Task: estimate the scalar-relativistic CCSD(T) result for an isolated neutral As–W atom pair (lowest-energy electronic solution found, head-on encounter, energy as E_CM) (remark: not checked against measurements; lacks spin-orbit coupling, which matters here; less sure, as one determinant describes the pair poorly).
Answer: internuclear separation at closest approach for E = 100 eV 1.138 Å

Task: estimate the scalar-relativistic LDA result for an isolated neutral Be–Pt atom pair (lowest-energy electronic solution found, head-on encounter, energy as E_CM) (remark: not checked against measurements).
Answer: internuclear separation at closest approach for E = 300 eV 0.586 Å, internuclear separation at closest approach for E = 1000 eV 0.3932 Å and internuclear separation at closest approach for E = 3000 eV 0.2521 Å

Q: What does scalar-relativistic CCSD(T) give for an isolated neutral Na–Ar atom pair (lowest-energy electronic solution found, head-on encounter, energy as E_CM) (remark: not checked against measurements)?
A: The internuclear separation at closest approach for E = 1 eV is 2.124 Å, the internuclear separation at closest approach for E = 3 eV is 1.824 Å, the internuclear separation at closest approach for E = 10 eV is 1.509 Å, the internuclear separation at closest approach for E = 30 eV is 1.205 Å, the internuclear separation at closest approach for E = 100 eV is 0.841 Å and the internuclear separation at closest approach for E = 300 eV is 0.604 Å.

Q: What does scalar-relativistic MP2 give for an isolated neutral Mg–Si atom pair (lowest-energy electronic solution found, head-on encounter, energy as E_CM) (remark: not checked against measurements)?
A: The internuclear separation at closest approach for E = 1000 eV is 0.3659 Å and the internuclear separation at closest approach for E = 3000 eV is 0.2251 Å.

Q: What does scalar-relativistic ωB97M-V give for an isolated pair of neutral Ne and Al atoms (lowest electronic state found, head-on collision, by centre-of-mass energy) (remark: not checked against measurements)?
A: The internuclear separation at closest approach for E = 1 eV is 1.899 Å, the internuclear separation at closest approach for E = 3 eV is 1.543 Å, the internuclear separation at closest approach for E = 10 eV is 1.237 Å, the internuclear separation at closest approach for E = 30 eV is 1.007 Å, the internuclear separation at closest approach for E = 100 eV is 0.777 Å and the internuclear separation at closest approach for E = 300 eV is 0.535 Å.

Task: estimate the scalar-relativistic Hartree-Fock result for an isolated neutral In–Sb atom pair (lowest-energy electronic solution found, head-on encounter, energy as E_CM) (remark: not checked against measurements).
Answer: internuclear separation at closest approach for E = 1000 eV 0.731 Å and internuclear separation at closest approach for E = 3000 eV 0.527 Å

Q: What does scalar-relativistic Hartree-Fock give for an isolated neutral Be–Hf atom pair (lowest-energy electronic solution found, head-on encounter, energy as E_CM) (remark: not checked against measurements)?
A: The internuclear separation at closest approach for E = 300 eV is 0.576 Å, the internuclear separation at closest approach for E = 1000 eV is 0.3832 Å and the internuclear separation at closest approach for E = 3000 eV is 0.245 Å.

Q: What does scalar-relativistic Hartree-Fock give for an isolated pair of neutral Cl and Ru atoms (lowest electronic state found, head-on collision, by centre-of-mass energy) (remark: not checked against measurements)?
A: The internuclear separation at closest approach for E = 1 eV is 1.816 Å, the internuclear separation at closest approach for E = 3 eV is 1.721 Å, the internuclear separation at closest approach for E = 10 eV is 1.531 Å, the internuclear separation at closest approach for E = 30 eV is 1.295 Å, the internuclear separation at closest approach for E = 100 eV is 1.021 Å and the internuclear separation at closest approach for E = 300 eV is 0.797 Å.

Task: estimate the scalar-relativistic CCSD(T) result for an isolated neutral Tc–Sb atom pair (lowest-energy electronic solution found, head-on encounter, energy as E_CM) (remark: not checked against measurements; less sure, as one determinant describes the pair poorly).
Answer: internuclear separation at closest approach for E = 30 eV 1.511 Å

Q: What does scalar-relativistic CCSD(T) give for an isolated neutral Nb–W atom pair (lowest-energy electronic solution found, head-on encounter, energy as E_CM) (remark: not checked against measurements)?
A: The internuclear separation at closest approach for E = 300 eV is 0.935 Å, the internuclear separation at closest approach for E = 1000 eV is 0.706 Å and the internuclear separation at closest approach for E = 3000 eV is 0.520 Å.

Task: estimate the scalar-relativistic MP2 result for an isolated pair of neutral B and Lu atoms (lowest electronic state found, head-on collision, by centre-of-mass energy) (remark: not checked against measurements).
Answer: internuclear separation at closest approach for E = 1000 eV 0.410 Å and internuclear separation at closest approach for E = 3000 eV 0.2672 Å

Q: What does scalar-relativistic ωB97M-V give for an isolated pair of neutral Cr and Zn atoms (lowest electronic state found, head-on collision, by centre-of-mass energy) (remark: not checked against measurements)?
A: The internuclear separation at closest approach for E = 1 eV is 2.060 Å, the internuclear separation at closest approach for E = 3 eV is 1.834 Å, the internuclear separation at closest approach for E = 10 eV is 1.538 Å, the internuclear separation at closest approach for E = 30 eV is 1.259 Å, the internuclear separation at closest approach for E = 100 eV is 0.973 Å and the internuclear separation at closest approach for E = 300 eV is 0.735 Å.

Q: What does scalar-relativistic ωB97M-V give for an isolated neutral W–Tl atom pair (lowest-energy electronic solution found, head-on encounter, energy as E_CM) (remark: not checked against measurements; lacks spin-orbit coupling, which matters here)?
A: The internuclear separation at closest approach for E = 1 eV is 2.198 Å, the internuclear separation at closest approach for E = 3 eV is 2.076 Å, the internuclear separation at closest approach for E = 10 eV is 1.843 Å, the internuclear separation at closest approach for E = 30 eV is 1.581 Å and the internuclear separation at closest approach for E = 100 eV is 1.283 Å.

Q: What does scalar-relativistic Hartree-Fock give for an isolated neutral C–Pt atom pair (lowest-energy electronic solution found, head-on encounter, energy as E_CM) (remark: not checked against measurements; lacks spin-orbit coupling, which matters here)?
A: The internuclear separation at closest approach for E = 1 eV is 1.396 Å, the internuclear separation at closest approach for E = 3 eV is 1.332 Å, the internuclear separation at closest approach for E = 10 eV is 1.208 Å, the internuclear separation at closest approach for E = 30 eV is 1.048 Å and the internuclear separation at closest approach for E = 100 eV is 0.844 Å.

Q: What does scalar-relativistic r2SCAN give for an isolated neutral Zn–Ir atom pair (lowest-energy electronic solution found, head-on encounter, energy as E_CM) (remark: not checked against measurements)?
A: The internuclear separation at closest approach for E = 300 eV is 0.881 Å, the internuclear separation at closest approach for E = 1000 eV is 0.660 Å and the internuclear separation at closest approach for E = 3000 eV is 0.4872 Å.

Q: What does scalar-relativistic PBE0 give for an isolated pair of neutral Y and Tl atoms (lowest electronic state found, head-on collision, by centre-of-mass energy) (remark: not checked against measurements)?
A: The internuclear separation at closest approach for E = 300 eV is 0.982 Å, the internuclear separation at closest approach for E = 1000 eV is 0.733 Å and the internuclear separation at closest approach for E = 3000 eV is 0.532 Å.